Ag₉Au₂Pt₁₆ (No. 44), close dopant pair by DFT-r2SCAN -> shortest Au···Au pair distance d_min 2.787 angstrom
Au₂Nb₉Pd₂₅ (No. 71), middle pair by DFT-r2SCAN -> shortest Au···Au pair distance d_min 3.901 angstrom